Relaxed structures from a DFT study of the etch step (*N)2(*NH)Si(CH3) + HF(g) → (*N)2(*NH)SiF + CH4(g) (HF replacing CH3) on β-Si3N4(0001) with 6.0 NH2 and 6.0 NH per nm²

They can include metastable forms, forms that only their symmetry keeps from distorting, and reference structures, such as a clean host or a free molecule. Many lattices were held, and may come from another functional. Learned potentials proposed many of the starting structures, and made any amorphous part.

A slab (1 C, 1 F, 47 H, 68 N and 45 Si atoms), relaxed in r2SCAN+rVV10 with the first 60 atoms held:
162
Lattice="13.1581 0 0 -6.5791 11.3953 0 0 0 25" pbc="T T F"
H 10.907 0.976 6
H 6.859 1.361 6
H 1.971 1.461 6
H 4.328 4.775 6
H 0.28 5.159 6
H 8.55 5.26 6
H -2.251 8.573 6
H 6.859 8.958 6
H 1.971 9.058 6
H 4.546 1.866 6.36
H -0.657 2.727 6.36
H 9.269 3.005 6.359
H -2.033 5.664 6.36
H 5.922 6.525 6.36
H 2.689 6.803 6.359
H 4.546 9.463 6.36
H -0.657 10.323 6.36
H -3.89 10.602 6.359
N 8.772 0 7.197
Si 10.487 0.212 7.197
Si 7.731 1.379 7.197
Si 1.52 2.207 7.197
N -0.203 2.392 7.197
N 4.609 2.426 7.197
N 8.752 2.779 7.197
N 2.193 3.798 7.197
Si 3.908 4.011 7.197
Si 1.152 5.177 7.197
Si 8.099 6.006 7.197
N -1.97 6.225 7.197
N 6.376 6.191 7.197
N 2.173 6.577 7.197
N -4.386 7.597 7.197
Si -2.672 7.809 7.197
Si 7.731 8.975 7.197
Si 1.52 9.804 7.197
N -0.203 9.989 7.197
N 4.609 10.023 7.197
N -4.406 10.375 7.197
N 4.386 0 8.649
N 10.985 1.02 8.649
N 1.97 1.372 8.649
N 6.783 1.406 8.649
Si 5.059 1.591 8.649
Si -1.152 2.42 8.649
Si 9.251 3.586 8.649
N -2.193 3.799 8.649
N 4.406 4.818 8.649
N 0.203 5.205 8.649
N 8.549 5.171 8.649
Si -1.52 5.389 8.649
Si 5.427 6.218 8.649
Si 2.672 7.384 8.649
N 4.386 7.597 8.649
N -2.173 8.617 8.649
N 1.97 8.969 8.649
N 6.782 9.003 8.649
Si 5.059 9.188 8.649
Si -1.152 10.017 8.649
Si -3.908 11.183 8.649
N 8.774 -0.001 10.128
Si 10.494 0.201 10.102
Si 7.741 1.388 10.1
Si 1.505 2.206 10.106
N -0.22 2.388 10.096
N 4.617 2.414 10.097
N 8.76 2.791 10.095
N 2.19 3.796 10.125
Si 3.907 3.999 10.099
Si 1.157 5.187 10.101
Si 8.091 6.008 10.1
N -1.961 6.211 10.094
N 6.362 6.191 10.098
N 2.179 6.589 10.094
N -4.384 7.598 10.112
Si -2.664 7.796 10.101
Si 7.741 8.984 10.093
Si 1.505 9.806 10.101
N -0.219 9.992 10.096
N 4.616 10.01 10.093
N -4.401 10.391 10.096
Si 5.08 1.579 11.549
N 8.546 5.181 11.549
N 6.788 9.003 11.54
N 10.991 1.002 11.557
N 1.956 1.378 11.563
N 6.798 1.407 11.554
Si -1.163 2.41 11.559
Si 9.245 3.605 11.555
N -2.194 3.799 11.649
N 4.39 4.806 11.554
N 0.215 5.217 11.553
Si -1.505 5.388 11.558
Si 5.41 6.203 11.55
Si 2.662 7.4 11.553
N -2.168 8.599 11.551
N 1.954 8.975 11.554
Si 5.071 9.183 11.553
Si -1.164 9.999 11.559
Si -3.917 11.197 11.562
N 4.381 7.595 11.651
N -2.195 11.392 11.659
N -0.164 2.427 12.945
N 4.589 2.467 12.927
N 8.739 2.738 12.94
N 6.425 6.179 12.924
N -2.001 6.259 12.94
N 2.165 6.525 12.936
N -0.158 9.999 12.94
N 4.568 10.048 12.939
N -4.427 10.327 12.941
Si 10.479 0.228 13.021
Si 7.727 1.363 13.017
Si 1.531 2.194 13.041
Si 3.888 4.02 13.012
Si 1.139 5.157 13.017
Si 8.124 6 13.02
Si -2.681 7.827 13.021
Si 7.739 8.946 12.981
Si 1.536 9.804 13.017
N 8.77 7.588 13.106
N 2.192 3.799 13.164
N 2.193 11.393 13.18
H 9.489 2.701 13.632
H -0.5 3.121 13.614
H -2.407 5.632 13.636
H 2.894 6.541 13.645
H 4.137 9.423 13.622
H -0.525 10.631 13.649
H 4.397 1.846 13.704
H -3.694 10.289 13.651
H 5.901 6.324 13.776
N 10.909 1.132 14.426
N 6.735 1.3 14.439
N 0.148 5.082 14.427
N -2.305 8.72 14.437
N 2.107 8.974 14.426
N 4.366 4.863 14.461
N 8.664 5.236 14.458
N 6.844 8.992 14.5
H 11.881 1.377 14.554
H -0.518 5.824 14.59
H 1.736 8.047 14.59
H 6.119 8.283 14.556
H 6.361 9.88 14.616
C 1.898 1.338 14.664
H 6.192 2.125 14.654
H 8.396 4.287 14.671
H -1.34 8.885 14.678
H 1.252 0.472 14.814
H 2.924 0.996 14.825
H 5.325 4.736 14.761
H 3.748 4.675 15.241
H -2.884 8.5 15.243
H 10.484 0.82 15.289
H 7.24 0.993 15.262
H 0.616 4.8 15.277
H 8.693 5.838 15.274
H 2.076 9.53 15.27
H 1.676 2.076 15.446
H 7.829 8.523 15.587
F 8.47 8.107 16.238

A slab (1 C, 1 F, 47 H, 68 N and 45 Si atoms), relaxed in r2SCAN+rVV10 with the first 60 atoms held:
162
Lattice="13.1581 0 0 -6.5791 11.3953 0 0 0 25" pbc="T T F"
H 10.907 0.976 6
H 6.859 1.361 6
H 1.971 1.461 6
H 4.328 4.775 6
H 0.28 5.159 6
H 8.55 5.26 6
H -2.251 8.573 6
H 6.859 8.958 6
H 1.971 9.058 6
H 4.546 1.866 6.36
H -0.657 2.727 6.36
H 9.269 3.005 6.359
H -2.033 5.664 6.36
H 5.922 6.525 6.36
H 2.689 6.803 6.359
H 4.546 9.463 6.36
H -0.657 10.323 6.36
H -3.89 10.602 6.359
N 8.772 0 7.197
Si 10.487 0.212 7.197
Si 7.731 1.379 7.197
Si 1.52 2.207 7.197
N -0.203 2.392 7.197
N 4.609 2.426 7.197
N 8.752 2.779 7.197
N 2.193 3.798 7.197
Si 3.908 4.011 7.197
Si 1.152 5.177 7.197
Si 8.099 6.006 7.197
N -1.97 6.225 7.197
N 6.376 6.191 7.197
N 2.173 6.577 7.197
N -4.386 7.597 7.197
Si -2.672 7.809 7.197
Si 7.731 8.975 7.197
Si 1.52 9.804 7.197
N -0.203 9.989 7.197
N 4.609 10.023 7.197
N -4.406 10.375 7.197
N 4.386 0 8.649
N 10.985 1.02 8.649
N 1.97 1.372 8.649
N 6.783 1.406 8.649
Si 5.059 1.591 8.649
Si -1.152 2.42 8.649
Si 9.251 3.586 8.649
N -2.193 3.799 8.649
N 4.406 4.818 8.649
N 0.203 5.205 8.649
N 8.549 5.171 8.649
Si -1.52 5.389 8.649
Si 5.427 6.218 8.649
Si 2.672 7.384 8.649
N 4.386 7.597 8.649
N -2.173 8.617 8.649
N 1.97 8.969 8.649
N 6.782 9.003 8.649
Si 5.059 9.188 8.649
Si -1.152 10.017 8.649
Si -3.908 11.183 8.649
N 8.775 -0.001 10.13
Si 10.495 0.201 10.102
Si 7.742 1.388 10.1
Si 1.505 2.207 10.105
N -0.22 2.389 10.097
N 4.617 2.414 10.096
N 8.76 2.792 10.095
N 2.19 3.797 10.124
Si 3.907 3.999 10.099
Si 1.157 5.187 10.101
Si 8.091 6.008 10.1
N -1.962 6.211 10.093
N 6.362 6.19 10.097
N 2.18 6.589 10.094
N -4.384 7.598 10.12
Si -2.663 7.797 10.102
Si 7.741 8.985 10.094
Si 1.505 9.805 10.101
N -0.22 9.99 10.096
N 4.617 10.009 10.094
N -4.401 10.391 10.095
Si 5.081 1.579 11.548
Si 5.41 6.202 11.548
N 6.791 9.004 11.544
N 10.991 1.002 11.558
N 1.957 1.379 11.561
N 6.799 1.408 11.553
Si -1.162 2.411 11.56
Si 9.246 3.606 11.556
N -2.193 3.8 11.65
N 4.392 4.806 11.553
N 0.215 5.217 11.553
N 8.545 5.183 11.551
Si -1.505 5.39 11.558
Si 2.663 7.399 11.553
N -2.171 8.597 11.554
N 1.956 8.975 11.553
Si 5.073 9.182 11.554
Si -1.166 9.997 11.559
Si -3.914 11.199 11.557
N 4.383 7.594 11.651
N -2.193 11.393 11.655
N -0.162 2.426 12.945
N 4.589 2.466 12.927
N 8.742 2.734 12.938
N 6.425 6.178 12.923
N -2.003 6.262 12.939
N 2.167 6.523 12.936
N -0.154 10.003 12.935
N 4.564 10.046 12.941
N -4.423 10.329 12.933
Si 10.477 0.228 13.02
Si 7.727 1.362 13.016
Si 1.533 2.192 13.042
Si 3.889 4.02 13.011
Si 1.141 5.156 13.016
Si 8.123 6.002 13.022
Si -2.679 7.832 13.033
Si 7.741 8.952 12.988
Si 1.537 9.804 13.016
N 8.768 7.591 13.142
N 2.194 3.798 13.163
N 2.194 11.393 13.179
H 9.497 2.691 13.626
H -0.498 3.118 13.616
H -2.395 5.632 13.638
H 2.901 6.53 13.64
H 4.122 9.419 13.615
H -0.526 10.628 13.648
H 4.395 1.846 13.703
H -3.706 10.316 13.658
H 5.904 6.382 13.765
N 10.91 1.131 14.426
N 6.737 1.302 14.439
N 0.15 5.084 14.427
N 8.658 5.211 14.448
N -2.279 8.718 14.437
N 2.105 8.972 14.425
N 4.363 4.869 14.457
N 6.841 9.055 14.496
H 6.209 9.853 14.487
H 11.883 1.371 14.555
H 8.398 4.255 14.638
H -0.507 5.834 14.591
H 1.744 8.039 14.577
C 1.903 1.334 14.662
H 6.192 2.126 14.656
H 5.33 4.767 14.742
H 6.264 8.243 14.694
H -1.319 8.901 14.681
H 1.261 0.466 14.816
H 2.93 0.995 14.822
H 3.761 4.655 15.244
H -2.906 8.668 15.234
H 10.486 0.814 15.287
H 7.238 0.99 15.261
H 0.622 4.807 15.277
H 8.739 5.779 15.28
H 2.053 9.521 15.274
H 1.681 2.07 15.446
H 7.879 9.033 15.613
F -4.563 8.936 16.312

A slab (1 C, 1 F, 47 H, 68 N and 45 Si atoms), relaxed in r2SCAN+rVV10 with the first 60 atoms held:
162
Lattice="13.1581 0 0 -6.5791 11.3953 0 0 0 25" pbc="T T F"
H 10.907 0.976 6
H 6.859 1.361 6
H 1.971 1.461 6
H 4.328 4.775 6
H 0.28 5.159 6
H 8.55 5.26 6
H -2.251 8.573 6
H 6.859 8.958 6
H 1.971 9.058 6
H 4.546 1.866 6.36
H -0.657 2.727 6.36
H 9.269 3.005 6.359
H -2.033 5.664 6.36
H 5.922 6.525 6.36
H 2.689 6.803 6.359
H 4.546 9.463 6.36
H -0.657 10.323 6.36
H -3.89 10.602 6.359
N 8.772 0 7.197
Si 10.487 0.212 7.197
Si 7.731 1.379 7.197
Si 1.52 2.207 7.197
N -0.203 2.392 7.197
N 4.609 2.426 7.197
N 8.752 2.779 7.197
N 2.193 3.798 7.197
Si 3.908 4.011 7.197
Si 1.152 5.177 7.197
Si 8.099 6.006 7.197
N -1.97 6.225 7.197
N 6.376 6.191 7.197
N 2.173 6.577 7.197
N -4.386 7.597 7.197
Si -2.672 7.809 7.197
Si 7.731 8.975 7.197
Si 1.52 9.804 7.197
N -0.203 9.989 7.197
N 4.609 10.023 7.197
N -4.406 10.375 7.197
N 4.386 0 8.649
N 10.985 1.02 8.649
N 1.97 1.372 8.649
N 6.783 1.406 8.649
Si 5.059 1.591 8.649
Si -1.152 2.42 8.649
Si 9.251 3.586 8.649
N -2.193 3.799 8.649
N 4.406 4.818 8.649
N 0.203 5.205 8.649
N 8.549 5.171 8.649
Si -1.52 5.389 8.649
Si 5.427 6.218 8.649
Si 2.672 7.384 8.649
N 4.386 7.597 8.649
N -2.173 8.617 8.649
N 1.97 8.969 8.649
N 6.782 9.003 8.649
Si 5.059 9.188 8.649
Si -1.152 10.017 8.649
Si -3.908 11.183 8.649
Si 10.496 0.2 10.103
Si 7.742 1.388 10.099
Si 1.506 2.209 10.1
N -0.219 2.388 10.098
N 4.616 2.415 10.095
N 8.76 2.792 10.094
N 2.191 3.799 10.126
Si 3.91 4.002 10.1
Si 1.158 5.189 10.101
Si 8.085 6.006 10.102
N -1.963 6.21 10.095
N 6.36 6.189 10.094
N 2.18 6.59 10.094
N -4.387 7.596 10.13
Si -2.666 7.796 10.101
Si 7.737 8.985 10.101
Si 1.507 9.804 10.101
N -0.219 9.989 10.094
N 4.618 10.01 10.094
N -4.398 10.387 10.092
N 2.196 11.394 10.13
Si 5.079 1.585 11.548
N 10.992 1.001 11.56
N 1.96 1.374 11.551
N 6.796 1.407 11.551
Si -1.159 2.404 11.564
Si 9.248 3.601 11.555
N 4.402 4.807 11.551
N 0.215 5.217 11.554
N 8.533 5.174 11.555
Si -1.503 5.385 11.557
Si 5.415 6.207 11.555
Si 2.666 7.398 11.556
N 4.384 7.597 11.649
N -2.17 8.6 11.553
N 1.951 8.972 11.555
N 6.792 9.014 11.553
Si 5.073 9.185 11.557
Si -1.164 10.003 11.554
Si -3.912 11.193 11.553
N 4.387 0 11.653
N -2.19 3.796 11.653
N 4.586 2.474 12.922
N 8.748 2.726 12.935
N 6.419 6.21 12.938
N -2.017 6.255 12.936
N 2.166 6.525 12.937
N -0.159 10.011 12.937
N 4.56 10.05 12.94
N -4.411 10.32 12.929
Si 10.473 0.227 13.024
Si 7.726 1.361 13.01
Si 1.547 2.197 13.018
N -0.153 2.413 12.953
Si 3.895 4.035 13.017
Si 1.143 5.158 13.018
Si 8.115 6.006 13.018
Si -2.686 7.825 13.016
Si 7.718 8.96 13.016
Si 1.535 9.8 13.018
N 2.196 3.797 13.16
N 8.768 7.597 13.179
N 2.186 11.39 13.179
H 9.511 2.663 13.612
H -0.476 3.128 13.609
H -2.438 5.621 13.618
H 2.917 6.492 13.627
H 6.083 6.895 13.618
H 4.144 9.414 13.622
H -3.674 10.278 13.632
H -0.515 10.668 13.63
H 4.465 1.87 13.724
N 10.88 1.145 14.421
N 6.732 1.32 14.437
N 4.331 4.913 14.433
N 0.142 5.071 14.414
N 8.685 5.177 14.421
N -2.247 8.73 14.425
N 6.715 8.88 14.421
N 2.094 8.971 14.426
H 2.962 0.81 14.646
C 1.997 1.321 14.627
H 11.83 1.449 14.568
H 8.399 4.217 14.553
H 5.302 5.143 14.589
H -0.546 5.79 14.579
H 1.774 8.023 14.572
H -1.26 8.902 14.565
H 6.049 9.627 14.562
H 6.24 2.177 14.658
H 1.253 0.558 14.884
H 10.436 0.877 15.288
H 7.244 1.003 15.252
H 0.547 4.717 15.269
H 3.848 4.658 15.284
H 8.635 5.706 15.282
H -2.683 8.397 15.276
H 7.211 8.659 15.274
H 2.062 9.511 15.28
H 2.064 2.104 15.398
H 0.504 1.894 16.12
F -0.174 2.314 16.602

A slab (1 C, 1 F, 47 H, 68 N and 45 Si atoms), relaxed in r2SCAN+rVV10 with the first 60 atoms held:
162
Lattice="13.1581 0 0 -6.5791 11.3953 0 0 0 25" pbc="T T F"
H 10.907 0.976 6
H 6.859 1.361 6
H 1.971 1.461 6
H 4.328 4.775 6
H 0.28 5.159 6
H 8.55 5.26 6
H -2.251 8.573 6
H 6.859 8.958 6
H 1.971 9.058 6
H 4.546 1.866 6.36
H -0.657 2.727 6.36
H 9.269 3.005 6.359
H -2.033 5.664 6.36
H 5.922 6.525 6.36
H 2.689 6.803 6.359
H 4.546 9.463 6.36
H -0.657 10.323 6.36
H -3.89 10.602 6.359
N 8.772 0 7.197
Si 10.487 0.212 7.197
Si 7.731 1.379 7.197
Si 1.52 2.207 7.197
N -0.203 2.392 7.197
N 4.609 2.426 7.197
N 8.752 2.779 7.197
N 2.193 3.798 7.197
Si 3.908 4.011 7.197
Si 1.152 5.177 7.197
Si 8.099 6.006 7.197
N -1.97 6.225 7.197
N 6.376 6.191 7.197
N 2.173 6.577 7.197
N -4.386 7.597 7.197
Si -2.672 7.809 7.197
Si 7.731 8.975 7.197
Si 1.52 9.804 7.197
N -0.203 9.989 7.197
N 4.609 10.023 7.197
N -4.406 10.375 7.197
N 4.386 0 8.649
N 10.985 1.02 8.649
N 1.97 1.372 8.649
N 6.783 1.406 8.649
Si 5.059 1.591 8.649
Si -1.152 2.42 8.649
Si 9.251 3.586 8.649
N -2.193 3.799 8.649
N 4.406 4.818 8.649
N 0.203 5.205 8.649
N 8.549 5.171 8.649
Si -1.52 5.389 8.649
Si 5.427 6.218 8.649
Si 2.672 7.384 8.649
N 4.386 7.597 8.649
N -2.173 8.617 8.649
N 1.97 8.969 8.649
N 6.782 9.003 8.649
Si 5.059 9.188 8.649
Si -1.152 10.017 8.649
Si -3.908 11.183 8.649
Si 10.493 0.199 10.101
Si 7.738 1.387 10.105
Si 1.506 2.208 10.107
N -0.22 2.39 10.094
N 4.619 2.415 10.096
N 8.754 2.794 10.092
N 2.192 3.799 10.127
Si 3.913 3.999 10.102
Si 1.16 5.189 10.1
Si 8.081 6.006 10.102
N -1.964 6.214 10.092
N 6.357 6.189 10.097
N 2.182 6.591 10.095
N 8.77 7.596 10.134
Si -2.67 7.795 10.092
Si 7.736 8.988 10.103
Si 1.51 9.804 10.101
N -0.216 9.984 10.092
N 4.622 10.009 10.096
N -4.397 10.387 10.097
N 2.195 11.393 10.122
Si -1.504 5.377 11.546
N -2.172 8.603 11.548
Si -1.162 10.013 11.544
N 4.391 0.002 11.627
N 10.983 1.001 11.553
N 1.952 1.378 11.563
N 6.802 1.411 11.562
Si 5.086 1.586 11.552
Si -1.17 2.405 11.553
Si 9.241 3.603 11.552
N 10.959 3.799 11.635
N 4.408 4.797 11.559
N 0.213 5.224 11.552
N 8.53 5.182 11.559
Si 5.41 6.204 11.559
Si 2.665 7.4 11.558
N 1.949 8.972 11.556
N 6.8 9.014 11.562
Si 5.077 9.186 11.56
Si -3.907 11.206 11.552
N 4.385 7.598 11.651
N -0.174 2.428 12.932
N 4.555 2.447 12.928
N 8.749 2.74 12.935
N -2.028 6.24 12.931
N 6.417 6.226 12.942
N 2.169 6.523 12.94
N -0.168 9.995 12.934
N 4.562 10.056 12.938
N -4.388 10.322 12.929
Si 10.464 0.231 13.02
Si 7.729 1.377 13.045
Si 1.519 2.197 13.041
Si 3.888 4.016 13.021
Si 1.144 5.154 13.014
Si 8.107 6.006 13.024
Si -2.702 7.803 12.969
Si 7.725 8.979 13.029
Si 1.532 9.807 13.018
N 2.189 3.795 13.16
N -4.389 7.605 13.198
N 2.18 11.392 13.159
H 9.503 2.697 13.622
H -0.521 3.097 13.62
H -2.477 5.606 13.596
H 2.93 6.468 13.619
H 6.076 6.906 13.623
H 4.147 9.424 13.624
H 4.395 1.824 13.712
H -0.6 10.539 13.677
H -3.848 10.569 13.752
N 10.879 1.137 14.423
N 4.334 4.907 14.43
N 0.141 5.074 14.419
N 8.678 5.183 14.432
N 6.731 8.919 14.436
N 2.082 8.983 14.428
N 6.889 1.515 14.535
H -1.072 8.434 14.505
N -2.084 8.565 14.473
H 11.848 1.341 14.617
H 6.292 2.331 14.596
H 8.395 4.218 14.554
H 5.313 5.127 14.559
H -0.56 5.788 14.554
H 1.819 8.017 14.565
H 6.052 9.66 14.552
C 1.817 1.354 14.678
H 1.175 0.476 14.788
H -2.156 9.874 14.752
H 6.385 0.731 14.934
H 2.836 1.052 14.928
F -2.091 10.941 14.981
H 10.35 0.924 15.258
H 3.908 4.583 15.289
H 0.62 4.842 15.278
H 8.559 5.705 15.291
H -2.49 8.064 15.261
H 7.225 8.735 15.3
H 2.058 9.517 15.286
H 1.502 2.096 15.425
